Q: What does rVV10 give for C2BrNO in P-1 (remark: without LO-TO splitting)?
A: The highest zone-center phonon is 2209 cm-1.